Computed values

1. amorphous SiO2 with 4.1 OH per 100 Å² of surface, reaction O-H* + RuO4 → O-RuO3(OH)* at a full inhibitor layer of benzotriazole (bound by benzotriazole + OH* → C6H4N3* + H2O; 2.1 per nm²), 1.45 nm² supercell, gas pressure 10 Pa: transition-state theory on optB88-vdW//r2SCAN+rVV10 (remark: not checked against measurements; one patch of a glass that a learned potential made; the slab has a lower form; with estimated vibrations) log10 of the rate constant of the reaction from the adsorbed state in s⁻¹ (250 °C) -2.2
2. substitutional titanium impurity on a host site 4.6 Å below the stepped (211) face of iridium: rev-vdW-DF2 (remark: this method missed its lab check on pure metals) substitution energy (Ti taken from solid Ti, Ir returned to solid Ir) -2.51 eV
3. the gas-phase reaction BH2(NiPr2) → BH2(NHiPr) + propene: transition-state theory on ωB97M-V//PBE0-D3(BJ) (remark: not checked against measurements) log10 of the high-pressure rate constant in s⁻¹ (200 °C) -24.1, log10 of the high-pressure rate constant in s⁻¹ (300 °C) -17.3, log10 of the high-pressure rate constant in s⁻¹ (400 °C) -12.6
4. Ag_3 on clean TaC(100), unreacted with the surface: DFT (PBEsol) (remark: the same calculation in r2SCAN+rVV10 missed its lab check) energy of the heaped or upright form less the flat-lying form 0.32 eV
5. adsorbed TaBr5 on Si-terminated TaSi2(10-12): optB88-vdW//rev-vdW-DF2 (remark: the same calculation in rev-vdW-DF2 missed its lab check; some starts fell apart, so it may be short-lived) adsorption energy (negative if bound) -1.99 eV, formation energy (against Ta(s), HBr(g) and H2(g)) -6.27 eV
6. hafnium diarsenide (HfAs2) [#62], geometry optimized at the r²SCAN level, axis convention b < a < c: r2SCAN meta-GGA product ρλ of resistivity and mean free path (constant mean free path, along a) 65.7 ×10⁻¹⁶ Ω m², product ρλ of resistivity and mean free path (constant mean free path, along b) 106 ×10⁻¹⁶ Ω m², product ρλ of resistivity and mean free path (constant mean free path, along c) 168 ×10⁻¹⁶ Ω m², product ρλ of resistivity and mean free path (constant mean free path, from the conductivity's mean over directions) 98.0 ×10⁻¹⁶ Ω m²
7. aqueous-phase [La(C6H4O2)(H2O)7]+, capped square antiprismatic, singlet, ligand bound by 2 phenolic O; ligand, in any protonation state: catecholate: B3LYP-D4/C-PCM with no outer waters shortest bond length from La to the ligand's phenolic O 2.473 Å, longest bond length from La to the ligand's phenolic O 2.512 Å, shortest bond length from La to water 2.661 Å, longest bond length from La to water 2.803 Å
8. HNMe2 adsorbed on amorphous HfO2 with 6.7 F per nm², intact molecule, surface coverage 0.84 nm^-2: RPBE-D3//r2SCAN+rVV10 (remark: not checked against measurements; one small patch, and a learned potential made the glass; the surface is metastable, as it has a lower form; a bond of the surface opens) adsorption energy (negative if bound) -1.55 eV